Ga2Nb2GeSi in Cmcm / DFT (r2SCAN) / net moment: 0.0 μB/atom
AlGd2Li2NaSi2O8F4 in Ibca / hybrid DFT (HSE06) (remark: the magnetic order is undecided) / net moment: 0.0 μB/atom
Th2Zn6Lu2O6S7 in P3m1 / DFT (r2SCAN) / net moment: 0.0 μB/atom
OsSi2P4 in Pc / DFT (r2SCAN) / net moment: 0.0 μB/atom
MoCd8Hg3S12 in P1 / r2SCAN+rVV10 / net moment: 0.0 μB/atom
SnPt2Sb in P-6m2 / DFT (r2SCAN) / net moment: 0.0 μB/atom
Sc2CoO4 in Pnma / r2SCAN+U / net moment: 0.0 μB/atom
Cs2CuBi in Cmcm / r2SCAN+rVV10 / net moment: 0.0 μB/atom
Ti3C2As in R-3m / DFT (r2SCAN) / net moment: 0.0 μB/atom
Ru5Sr6O18 in P3 / DFT (r2SCAN) / net moment: 0.1 μB/atom
Cd8TeS15 in R3 / r2SCAN+rVV10 / net moment: 0.0 μB/atom
Al5Cd2Be10Au16Pt2Ir10 in I4/m / DFT (r2SCAN) / net moment: 0.0 μB/atom